When In-doped Cu(100) with 0.25 ML In substituted in the surface layer is calculated with RPBE (remark: the added element's arrangement is assumed), the WF is 4.18 eV.